Calculated properties

[DFT-PBEsol] CaZn4Se4Te [Imm2], +3% shear strain between [100] and [010]: energy relative to the unstrained cell = 0.785 meV/atom, shear stress = 0.328 GPa
[CHGNet 0.3.0 (machine-learned potential)] Ti2AlN [P63/mmc], +1% biaxial strain in the (0001) plane: energy relative to the unstrained cell = 1.331 meV/atom, mean in-plane stress, positive in tension = 1.498 GPa
[MS-B86bl] LiTiPtIn [F-43m]: calculated band gap = 1.0 eV
[DFT-r2SCAN] WC-type MoN [P-6m2]: lattice constant a = 2.862 Å, lattice constant c = 2.841 Å, density = 9.063 g/cm³, mean distance to the nearest neighbour = 2.179 Å, shortest distance from N to its first shell of neighbours = 2.179 Å, longest distance from N to its first shell of neighbours = 2.179 Å; vs lab value: a = 2.86, c = 2.804 Å (WC type); MoN (hexagonal): density 9.2 g/cm³ (298 K)